{"compound": "rhombohedral CuAsS", "space_group": "R-3m", "method": "r2SCAN+rVV10", "minimum Cu–S interatomic distance [Å]": 2.23, "nearest-neighbour spacing d(As–As) [Å]": 2.50}
{"compound": "cubic intermetallic Sr2Pt", "space_group": "Fm-3m", "method": "DFT (r2SCAN)", "minimum Sr–Pt interatomic distance [Å]": 3.18}
{"compound": "orthorhombic cesium aluminum oxide (Cs10AlO5)", "space_group": "Pnnm", "method": "r2SCAN+rVV10", "minimum Al–O interatomic distance [Å]": 1.79, "minimum Cs–O interatomic distance [Å]": 2.65}
{"compound": "aluminum phosphate-11", "space_group": "Ima2", "method": "DFT (r2SCAN)", "minimum P–O interatomic distance [Å]": 1.52, "minimum Al–O interatomic distance [Å]": 1.72}